Within HSE06 hybrid DFT, Ag2MgMn2O6 (R-3) is found to have a computed lowest direct bandgap of 2.65 eV.
Within r2SCAN+rVV10, ZrSc₃Tl₃Te₈ (#166) is found to have a computed lowest direct bandgap of 0.14 eV and a computed E_g (with SOC) of 0.00 eV.